Computed values

fluorinated monoclinic HfO2(-111), with 18.3 F per nm², recoil ejection of O from the surface, kick along the outward normal to the O atom, which has 4 O-Hf bonds to the surface and lies 2.94 Å below the highest atom, 1.31 nm² cell at 0 K, one trajectory after a recoil of 18.95 eV
functional: r2SCAN molecular dynamics
E_⊥(O) at t = 48.35 fs: 0.90 eV
E_⊥(O) at t = 66.13 fs: 0.49 eV
E_⊥(O) at t = 89.08 fs: 0.34 eV
E_⊥(O) at t = 115.1 fs: 0.30 eV
E_⊥(O) at t = 142.24 fs: 0.28 eV